- (111)-oriented orthorhombic LaRu2B2 surface [Fddd]: the study of adsorption in HSE06 (starting from r²SCAN's structures) HSE06-calculated hydrogen adsorption energy ΔE_H -0.974 eV
- (010)-oriented orthorhombic Tb3PSe2 surface [Immm]: the study of adsorption in HSE06 (starting from r²SCAN's structures) HSE06-calculated hydrogen adsorption energy ΔE_H 0.25 eV
- (100)-oriented spinel Y2MgTe4 surface, slab: large: the study of adsorption in HSE06 (starting from r²SCAN's structures) (remark: at this coverage) HSE06-calculated hydrogen adsorption energy ΔE_H 0.58 eV
- (112)-oriented tetragonal WRh2Zn surface [I4/mmm]: the study of adsorption in HSE06 (starting from r²SCAN's structures) HSE06-calculated hydrogen adsorption energy ΔE_H -0.86 eV, HSE06 adsorption energy of CO -2.015 eV, difference in adsorption energy (H minus CO) at the HSE06 level 1.16 eV
- Ti5NbC3 [C2/m], (100) surface: the study of adsorption in HSE06 (starting from r²SCAN's structures) HSE06-calculated hydrogen adsorption energy ΔE_H -1.55 eV, HSE06-calculated nitrogen adsorption energy ΔE_N -2.68 eV, E_ads(H) − E_ads(N) (HSE06) 1.129 eV
- (0001)-oriented trigonal ScHfN surface [P3m1]: the study of adsorption in HSE06 (starting from r²SCAN's structures) (remark: on one of two sides that nearly tie) HSE06-calculated hydrogen adsorption energy ΔE_H -1.513 eV
- (101)-oriented tetragonal Cu4HfTe4 surface [I-42m]: the study of adsorption in HSE06 (starting from r²SCAN+rVV10's structures) (remark: at this coverage) HSE06-calculated hydrogen adsorption energy ΔE_H 0.76 eV
- (10-14)-oriented rhombohedral YHfAs2 surface [R-3m]: the study of adsorption in HSE06 (starting from r²SCAN's structures) HSE06-calculated hydrogen adsorption energy ΔE_H 0.07 eV, HSE06-calculated sulfur adsorption energy ΔE_S -0.52 eV, E_ads(H) − E_ads(S) (HSE06) 0.59 eV
- (130)-oriented orthorhombic Hf4NiN2 surface [Cmcm]: the study of adsorption in HSE06 (starting from r²SCAN's structures) HSE06-calculated hydrogen adsorption energy ΔE_H -1.26 eV, HSE06-calculated sulfur adsorption energy ΔE_S -3.72 eV, E_ads(H) − E_ads(S) (HSE06) 2.46 eV
- Ni5Zn2Si [Cmmm], (221) surface: the study of adsorption in HSE06 (starting from r²SCAN's structures) HSE06-calculated hydrogen adsorption energy ΔE_H -0.89 eV, HSE06-calculated sulfur adsorption energy ΔE_S -1.894 eV, E_ads(H) − E_ads(S) (HSE06) 1.00 eV
- (001)-oriented tetragonal Nb2Au3 surface [I4/mmm]: the study of adsorption in HSE06 (starting from r²SCAN's structures) HSE06-calculated hydrogen adsorption energy ΔE_H -0.70 eV, HSE06-calculated nitrogen adsorption energy ΔE_N -1.27 eV, E_ads(H) − E_ads(N) (HSE06) 0.57 eV
- (10-11)-oriented hexagonal SmIr3B2 surface [P6/mmm]: the study of adsorption in HSE06 (starting from r²SCAN's structures) HSE06-calculated hydrogen adsorption energy ΔE_H -0.84 eV, HSE06-calculated sulfur adsorption energy ΔE_S -2.327 eV, E_ads(H) − E_ads(S) (HSE06) 1.48 eV
- (112)-oriented tetragonal Pd3Cu surface [I4/mmm]: the study of adsorption in HSE06 (starting from r²SCAN's structures) HSE06-calculated hydrogen adsorption energy ΔE_H -0.62 eV, HSE06 adsorption energy of CO -1.92 eV, difference in adsorption energy (H minus CO) at the HSE06 level 1.30 eV
- Cs2TiO(P2O7) [Pnma], (100) surface: the study of adsorption in HSE06 (starting from r²SCAN's structures) HSE06-calculated hydrogen adsorption energy ΔE_H 0.30 eV
- (10-10)-oriented hexagonal GaHf3N2 surface [P63/mmc]: the study of adsorption in HSE06 (starting from r²SCAN's structures) HSE06-calculated hydrogen adsorption energy ΔE_H -0.62 eV
- (20-21)-oriented hexagonal SrRh2Al3 surface [P6/mmm]: the study of adsorption in HSE06 (starting from r²SCAN's structures) HSE06-calculated hydrogen adsorption energy ΔE_H -0.55 eV, HSE06-calculated sulfur adsorption energy ΔE_S -2.575 eV, E_ads(H) − E_ads(S) (HSE06) 2.03 eV
- Pt3Cu2 [R-3m], (0001) surface: the study of adsorption in HSE06 (starting from r²SCAN's structures) HSE06-calculated hydrogen adsorption energy ΔE_H -0.40 eV, HSE06 adsorption energy of CO -1.233 eV, difference in adsorption energy (H minus CO) at the HSE06 level 0.84 eV
- (001)-oriented tetragonal Ti6Ga2C surface [P4/mmm]: the study of adsorption in HSE06 (starting from r²SCAN's structures) HSE06-calculated hydrogen adsorption energy ΔE_H -1.21 eV
- (110)-oriented orthorhombic Ag3NbTe2Se2 surface [Cmm2]: the study of adsorption in HSE06 (starting from r²SCAN+rVV10's structures) HSE06-calculated hydrogen adsorption energy ΔE_H 1.08 eV
- Cu3AsTe4 [P-43m], (111) surface, slab: large: the study of adsorption in HSE06 (starting from r²SCAN's structures) HSE06-calculated hydrogen adsorption energy ΔE_H -0.18 eV, HSE06 adsorption energy of CO -0.63 eV, difference in adsorption energy (H minus CO) at the HSE06 level 0.45 eV
- (111)-oriented orthorhombic NbGaGe surface [Fdd2]: the study of adsorption in HSE06 (starting from r²SCAN's structures) HSE06-calculated hydrogen adsorption energy ΔE_H -0.45 eV, HSE06-calculated nitrogen adsorption energy ΔE_N -0.97 eV, E_ads(H) − E_ads(N) (HSE06) 0.52 eV
- (110)-oriented tetragonal Mo3Ge surface [P42/nbc]: the study of adsorption in HSE06 (starting from r²SCAN's structures) HSE06-calculated hydrogen adsorption energy ΔE_H -0.78 eV, HSE06-calculated nitrogen adsorption energy ΔE_N -0.58 eV, E_ads(H) − E_ads(N) (HSE06) -0.21 eV
- (101)-oriented monoclinic Cu3AsSe2S2 surface [C2]: the study of adsorption in HSE06 (starting from r²SCAN's structures) HSE06-calculated hydrogen adsorption energy ΔE_H -0.91 eV, HSE06-calculated sulfur adsorption energy ΔE_S 0.35 eV, E_ads(H) − E_ads(S) (HSE06) -1.26 eV
- (110)-oriented tetragonal Zr2N surface [P42/mnm]: the study of adsorption in HSE06 (starting from r²SCAN's structures) HSE06-calculated hydrogen adsorption energy ΔE_H -1.25 eV, HSE06-calculated chlorine adsorption energy ΔE_Cl -3.35 eV, E_ads(H) − E_ads(Cl) (HSE06) 2.11 eV